At the DFT (LDA) level, Al1 As2 Ga3 Sb2 in Amm2, no. 38 (remark: doubtful: it includes the strain energy of another functional's geometry) shows an excess enthalpy over a mechanical mixture of Amm2 Ga3AlSb4 and Amm2 Ga3AlAs4 of 32.26 meV per atom.